First-principles data

Calculations on a barium atom occupying an aluminum lattice site in cubic Al3InAs4 (space group #215) (ordered alloy) with r²SCAN with HSE06 band edges + a polaron self-interaction correction (remark: may be too deep; this method missed its lab check) yield a transition level above valence band (0/-1) of 0.94 eV and a transition level below conduction band (0/-1) of 1.21 eV. Calculations on the reaction Ni(Cp)* → Ni(cyclo[CCHCHCHCH])* + H* on Al-terminated Ni2Al3(10-11) with harmonic transition-state theory on rev-vdW-DF2 (remark: this method missed its lab check on barriers) yield a log10 of the forward rate constant in s⁻¹ (200 °C) of -2.4, a log10 of the forward rate constant in s⁻¹ (300 °C) of 0.2, a log10 of the forward rate constant in s⁻¹ (400 °C) of 2.0 and a log10 of the backward rate constant in s⁻¹ (300 °C, per site at unit coverages) of 2.1. With r2SCAN, we obtain for As on Si's site at the C core of the Lomer edge dislocation in SiC (space group F-43m) (Burgers vector 1/2⟨110⟩, line along ⟨110⟩, glide plane (001), core structure: 5/7 ring, one defect per 12.3 Å of line) (remark: the crystal between the cell's cores is strongly sheared) a distance from As to its nearest atom (at the core, charge +1) of 1.91 Å, a Löwdin charge of As (at the core, charge +1) of 1.08 e, a distance of its best site from the core's centre (charge +1) of 2.2 Å and an excess Voronoi volume of its best site in the clean core (charge +1) of 8.5 %. Calculations on Br on O's site in monoclinic HfO2 (space group P21/c) (charge 0, spin 1/2, on the O site with 3 Hf at a mean 2.08 Å, about C1 symmetry, nucleus: Hf with 6 O at 2.08 to 2.24 Å and 1 Br at 2.49 Å, with the most spin) with HSE06 yield a net spin on the atom (in its Voronoi cell) of 0.361 electrons, a net s spin on the atom (in its PAW sphere) of 0.002 electrons, a net p spin on the atom (in its PAW sphere) of 0.003 electrons and a net d spin on the atom (in its PAW sphere) of 0.326 electrons. Calculations on the reaction CN* → C* + N* on Al/Cu-terminated θ-CuAl2(101) with harmonic transition-state theory on r²SCAN+rVV10//rev-vdW-DF2 (remark: the same calculation in rev-vdW-DF2 missed its lab check on barriers; the surface itself rearranges; the saddle has no imaginary mode on a rigid slab) yield a log10 of the backward rate constant in s⁻¹ (300 °C, per site at unit coverages) of -6.0. Calculations on an O atom (bonded to 2 In and 2 Zn; 3.64 Å from the defect) at an O vacancy with one H 2.8 Å away (charge -1; as H on metal; the missing O was bonded to 1 In, 1 Ga and 2 Zn; the metals nearest to the vacant site are Ga at 1.5 Å, In at 1.8 Å, Zn at 2.7 Å, Zn at 2.9 Å and Zn at 3.0 Å) in amorphous In-Ga-Zn-O (In:Ga:Zn = 3:1:2) with HSE06 on r²SCAN geometries (remark: such values missed their lab check; a learned potential made the glass; it may ionize in a larger cell; metals trap two of the electrons, and in HSE06 such forms are almost never as stable as charge +1; the sign means little, as η is near 1) yield a quadrupole coupling C_Q of ¹⁷O of 2.40 MHz. With r²SCAN+rVV10 with HSE06 band edges, we obtain for a boron atom occupying an antimony lattice site in stibnite (Sb2S3) (4c site, 6 sulfur neighbours, average distance 2.84 Å, chemical potentials fixed at the pure-element values) (remark: not checked against measurements) a formation energy with Fermi level in mid gap of 0.43 eV and a most stable charge with Fermi level in mid gap of 0.00 e. Calculations on a 6-layer stack of BN in Ab Bc Ca Bc Ca Ab stacking (sites lettered from the bottom, anions in capitals) with rev-vdW-DF2 with spin-orbit coupling (remark: not checked against measurements) yield a share of the conduction band minimum on layer 5 from the bottom of 35 % and a share of the conduction band minimum on layer 6 from the bottom of 34 %. Calculations on the gas-phase oxidative addition MoI4 + CH3OH → MoH(CH3O)I4 with ωB97X-D3(BJ) yield a O-H distance (broken bond, in the product) of 2.31 Å, a O-H Mayer bond order (broken bond, in the product) of 0.00, a Mo-O distance (new bond in the product) of 1.78 Å, a Mo-O Mayer bond order (new bond in the product) of 1.18, a Mo-H distance (new bond in the product) of 1.69 Å and a Mo-H Mayer bond order (new bond in the product) of 0.62. Calculations on an O vacancy near the interface of amorphous HfO2 on amorphous SiO2 (model 2) (1.2 Å into the amorphous SiO2 from interface 1, total charge 0, reaction: Si-Si + H2 → Si-H + H-Si) with r²SCAN+rVV10 (remark: one path at one site in one model; an end point may not be fully relaxed; may include a change elsewhere in the stack; not checked against measurements) yield a forward barrier of 2.42 eV. With r2SCAN, we obtain for hafnium diffusing by the vacancy mechanism in hexagonal AlV2C (space group #194) (on the Al sublattice, in a pair with one Al vacancy) a magnetic moment of Hf (in the lowest state) of 0 μB, a relaxation volume (in the lowest state) of 5.7 Å³, a shortest Hf-V distance (in the lowest state) of 2.77 Å and a shortest Hf-Al distance (in the lowest state) of 2.91 Å. Calculations on a free-standing 1.17 nm thick (10-10) film of Ru (space group P63/mmc) (10 atomic layers, both faces Ru-terminated and cut 0.78 Å above the next layer, with 8.7 Cl atoms/nm² adsorbed in an ordered layer on the top face, 300 K, current along [1-210]) with r2SCAN (remark: not checked against measurements; magnetic here, unlike the bulk, perhaps spuriously; functionals differ widely on its moments; the adsorbed atoms are so close that they probably repel and overlap) yield a ballistic conductance per width of 18.7 G₀/nm, a ballistic conductance per cross-sectional area of 1.23 ×10¹⁵ S/m², a ratio to the bulk's ballistic conductance per area of 0.846, a ratio to the bulk's conductivity (at the same constant relaxation time) of 0.652, a share of the ballistic conductance in the majority spin channel of 46 % and a ratio to the clean film's ballistic conductance (along the same crystal direction) of 0.897. With harmonic transition-state theory on r²SCAN+rVV10//rev-vdW-DF2, we obtain for the surface reaction SiCl4_ad → SiCl3_ad + Cl_ad on Si-terminated Mo3Si(110) in the presence of 11.8 coadsorbed N per nm² (A = 1.35 nm²) (remark: the same calculation in rev-vdW-DF2 missed its lab check on clean surfaces' barriers; the surface itself rearranges; the layer rearranges into a lower form than its reference; the layer has a lower arrangement that the search missed; counts from the reactant's rearranged layer; may include a further rebuilding of the surface) a log10 of the forward rate constant in s⁻¹ (200 °C) of 7.8, a log10 of the forward rate constant in s⁻¹ (300 °C) of 8.6 and a log10 of the forward rate constant in s⁻¹ (400 °C) of 9.1. With r2SCAN, we obtain for an O interstitial near the Al2O3/GaN(0001) interface (5.1 Angstrom into the amorphous Al2O3 layer from interface 2, the N-face (000-1) GaN/Al2O3 interface, 0 state bonded to 2 Al + 1 O, -2 state bonded to 3 Al) (remark: one site in one model; a metastable level in HSE06; the defect moves or rebonds away from this site; its depth differs with its charge; the same calculation in HSE06 missed its lab check) a transition level above valence band of GaN (0/-1) of 0.67 eV and a transition level above valence band of GaN (-1/-2) of 0.43 eV. Calculations on AbC/BcA-stacked ZrSSe over PtSe2 (Se, Zr and S planes from the bottom up) (stacking notation starts at the bottom, capitals mark anions, common in-plane lattice imposed on the layers) with HSE06-D3(BJ) on r²SCAN+rVV10 geometries (remark: not checked against measurements) yield an electrostatic potential step (vacuum above minus below) of 54.3 mV. Calculations on near-interfacial H_i defect in an a-HfO2/a-In2O3 stack (z = 3.2 Å into a-In2O3 (z = 0 at interface 1), nearest bonded atoms 1 O at q = +1 and 1 In at q = -1) with HSE06 (remark: one site in one model; includes a wider rearrangement of the stack; not converged with the cell's size; this method missed its lab check) yield an effective correlation energy U (charge 0) of -6.04 eV. With HSE06 on r²SCAN geometries, we obtain for an O atom (bonded to 2 In and 2 Zn; 3.90 Å from the defect) at interstitial H (charge -1; as a hydroxyl; nearest metals In at 2.6 Å, Zn at 2.6 Å, In at 2.6 Å, In at 2.9 Å and Zn at 2.9 Å) in amorphous InZnO_x (In/Zn = 1/1) (remark: such values missed their lab check; a learned potential made the glass; metals trap two of the electrons, and in HSE06 such forms are almost never as stable as charge +1; includes a lasting rearrangement of the glass; the sign means little, as η is near 1) a quadrupole coupling C_Q of ¹⁷O of -3.44 MHz. Calculations on the reaction SiHCl2* → SiCl2* + H* (decomposition of an adsorbed fragment; the group's H moves to a surface Ge atom that is two bonds from its site, and its Si atom bonds to a surface Ge atom that is two bonds from its site) at the two atoms of one dimer (Ge-SiHCl2 and Ge-H) on otherwise bare Ge(001)-(2×1) (surface supercell of 2.56 nm²) with r²SCAN+rVV10 (remark: not checked against measurements; a state with two lone dangling bonds may have a lower, spin-polarized form) yield a reaction energy of -0.02 eV. Calculations on a tin atom occupying a gallium lattice site neighboring an iron atom occupying a gallium lattice site in GaN (spin magnetic moments of 5 and 4 μB in charge states +1 and 0, respectively, metastable in charge state 0) with r2SCAN (remark: this method missed its lab check) yield a transition level above valence band (+1/0) of 2.01 eV and a transition level below conduction band (+1/0) of 0.35 eV. With ωB97M-V/SMD//B3LYP-D4, we obtain for the first transition state in the aqueous cleavage of the Si-O bond of Si(NH2)2(OH)-OSiH3 (a cluster model of silicon oxynitride) by H2PO4⁻ (3 further explicit waters, etchant at 1 mol/L, associative path; at this point: Si-O forms and H transfer) a Si-O Wiberg bond order (bond to the leaving group) of 0.70, an intrinsic atomic orbital charge on the central Si of 1.80 e, an intrinsic atomic orbital charge on the leaving O of -1.01 e and a Si-O Wiberg bond order (forming bond) of 0.17. Calculations on an indium atom occupying a tin lattice site in rutile SnO2 (charge 0, spin 1/2, about Cs symmetry, nucleus: Sn with 6 O at 2.06 to 2.08 Å, 4.78 Å from the atom with the most spin, mean of 2 alike) with HSE06 yield a net spin on the atom (in its Voronoi cell) of 0.000 electrons and a net d spin on the atom (in its PAW sphere) of 0.001 electrons. Calculations on V_In near the interface of Al2O3 with cation-terminated In0.5Ga0.5As(001) (6.4 Å into the In0.5Ga0.5As from interface 2, the lower cation-terminated (001) face of In0.5Ga0.5As against Al2O3, at a site bonded to 4 As) with HSE06 (remark: one site in one model; the defect moves or rebonds away from this site; this method missed its lab check) yield an isotropic In-115 hyperfine coupling of the atom with the most spin (charge state +2) of 2089.2 MHz. With r²SCAN+rVV10//rev-vdW-DF2, we obtain for IrCl3 on Cl-precovered Ir(111) (7.8 Cl/nm²) (A = 1.03 nm²) (remark: the same calculation in rev-vdW-DF2 missed its lab check on clean surfaces; the layer rearranges into a higher form than its reference, and a lower one may exist; an adsorbed state may be short-lived; it may split as it lands; the search may have missed a lower arrangement of the layer) a change in adsorption energy from the clean surface (positive if weaker) of 2.67 eV. With r2SCAN, we obtain for a platinum atom occupying a titanium lattice site in rutile (TiO2) (total spin moment of 2 μB in the +2 charge state and 1 μB in the +1 charge state) (remark: the spin is unsure; depends on the cell's size; the host also self-traps holes; such energies were too low in their lab check) a vertical photoionization energy (hole release from charge +2) of 0.63 eV. Calculations on the etch step (*N)(*O)2Si(NH2) + HF(g) → (*O)2SiF(NH2) + *NH (HF breaking the Si-N back bond) on NH2/OH/NH-terminated a-Si2N2O (1.7, 3.4 and 3.4 groups/nm², respectively) (site: Si, initial bonds: O 1.63 Å, O 1.64 Å, N 1.71 Å, N 1.72 Å, bond broken: 1.72 Å, cell area: 1.18 nm²) with transition-state theory on r²SCAN+rVV10 (remark: this method missed its lab check on barriers; a lower path may exist; its edge-sharing tetrahedra may be unusually reactive; one patch of a glass that a learned potential made; one site of one small amorphous model; the surface is metastable, as it has a lower form) yield a log10 of the rate of crossing the barrier in s⁻¹ (from the gas at 1 Torr, per free site, 250 °C) of -1.4, a log10 of the rate of crossing the barrier in s⁻¹ (from the gas at 1 Torr, per free site, 600 °C) of 0.1, a log10 of the rate constant of crossing the barrier in s⁻¹ (from the adsorbed state, 25 °C) of -9.4, a log10 of the rate constant of crossing the barrier in s⁻¹ (from the adsorbed state, 250 °C) of 0.2 and a log10 of the rate constant of crossing the barrier in s⁻¹ (from the adsorbed state, 600 °C) of 5.4. Calculations on a cobalt atom occupying an yttrium lattice site in cubic Y2O3 (charge -2, spin 1, on the Y site with 6 O at a mean 2.28 Å, about C1 symmetry, nucleus: Y with 6 O at 2.21 to 2.36 Å, 3.26 Å from the atom with the most spin) with HSE06 (remark: hardly checked against measurements for such a metal; the isotropic part lacks core polarization) yield a principal ⁸⁹Y hyperfine value (smallest in size) of 3.11 MHz, a principal ⁸⁹Y hyperfine value (middle in size) of 3.22 MHz and a principal ⁸⁹Y hyperfine value (largest in size) of 4.53 MHz. With r²SCAN ΔSCF on r²SCAN+rVV10 geometries, we obtain for an F atom (in C4F4; bonded to C; F-C 1.35 Å; one of 2 alike) of reacted hexafluorobutadiene (split into C4F4 (on O and Zr) and 2 × F (on Zr)) on clean monoclinic ZrO2(-111) slab (0.75 nm⁻² coverage) (remark: not checked against measurements; other products may be lower) a core-level F 1s binding-energy shift (relative to F bonded to C in gaseous C4F6, a weighted mean over 6 such atoms) of -2.17 eV, an initial-state part of the F 1s shift (relative to F bonded to C in gaseous C4F6, a weighted mean over 6 such atoms) of -0.64 eV and a final-state (screening) part of the F 1s shift (relative to F bonded to C in gaseous C4F6, a weighted mean over 6 such atoms) of -1.53 eV. With HSE06-D3(BJ)//r²SCAN+rVV10 with a CCSD(T) cluster correction, we obtain for the reaction O-SiH2(NEt2)* + OH → O-SiH2(NEtCHMe)* + H2O (hydrogen abstraction by a radical; following O-H* + SiH2(NEt2)2 → O-SiH2(NEt2)* + HNEt2; the grafted Si is bonded to one O of the surface) on α-cristobalite SiO2(101) with a single-silanol surface concentration of 4.9 × 10¹⁴ cm⁻² (simulation cell of area 1.63 nm²) (remark: not checked against measurements; no saddle was found) an overall barrier (largest rise from any state to a later one, desorption included) of 0.18 eV. With HSE06, we obtain for the O interstitial at the a-SiO2/a-InGaZnO4 interface, structural model 2 (defect bonded to 2 In and 1 Zn at q = +2 and to 2 In and 1 Zn at q = -2, located in amorphous InGaZnO4 4.0 Å from interface 2) (remark: one site in one model; the defect moves or rebonds away from this site; this method missed its lab check; includes rebonding) a vertical level above valence band of amorphous InGaZnO4 (charge +1 to 0) of 2.90 eV, a relaxation energy after the vertical transition (charge +1 to 0) of 1.71 eV and a mass-weighted displacement ΔQ between the charge states (+1/0) of 7.0 amu^½ Å. Calculations on a free-standing [110] nanowire (d = 1.36 nm) of cubic AlSc (space group #221) (longitudinal transport at 300 K, one 36-atom Al18Sc18 unit per period) with RPBE on rescaled r²SCAN geometries (remark: not checked against measurements; functionals differ widely on its moments) yield a ballistic conductance (Fermi level shifted by -0.2 eV) of 3.31 G₀, a ballistic conductance (Fermi level shifted by -0.1 eV) of 3.42 G₀, a ballistic conductance (Fermi level shifted by +0.1 eV) of 3.96 G₀ and a ballistic conductance (Fermi level shifted by +0.2 eV) of 4.19 G₀. With ωB97M-V/SMD//B3LYP-D4, we obtain for the HF-assisted hydrolysis of the B–F bond of [BF3-F]⁻ in aqueous solution (cluster + 3 explicit waters, 1 mol dm⁻³ etchant, competing non-lowest path, dissociative) (remark: this method missed its lab check; rough, as a constrained structure stands in for a saddle) a Gibbs energy barrier at 25 °C (largest rise from the reactants or any minimum reached first) of 150.1 kJ/mol. Calculations on a Ga atom (neighbours O at 1.82, 1.88, 1.91 and 1.94 Å; nearest metal Zn at 2.89 Å; 2.55 Å from the defect) at interstitial H (charge +1; as a hydroxyl; nearest metals In at 2.5 Å, In at 2.5 Å, Ga at 2.5 Å, Ga at 2.5 Å and In at 2.9 Å) in amorphous In-Ga-Zn-O (In:Ga:Zn = 2:1:1) with HSE06 ΔSCF on r²SCAN geometries (remark: not checked against measurements; a learned potential made the glass; without the cell's charged background, about 0.2 eV higher per unit of positive charge) yield a core-level Ga 2p binding-energy shift (relative to its element's mean in the defect-free film) of 0.82 eV.